DFT results

GaMgPr in #189, gap: HSE06, wavelength: 248, period: 100, width: 30, height: 150 by Meep, on PBEsol -> wire-grid PER at 248 nm 22.3 dB, wire-grid transmission for the passed polarisation at 248 nm 48 %
CuMnVO4 in Cmcm by Meep, on r2SCAN+U with the gap of HSE06 -> wire-grid PER at 248 nm 22.4 dB, wire-grid transmission for the passed polarisation at 248 nm 50 %
Cu2NiO5Si in #12 by Meep, on r2SCAN+U with the gap of HSE06 -> wire-grid PER at 248 nm 6.0 dB, wire-grid transmission for the passed polarisation at 248 nm 72 %
In7Ge2 in P-31m by Meep, on r2SCAN -> wire-grid PER at 248 nm 15.5 dB, wire-grid transmission for the passed polarisation at 248 nm 56 %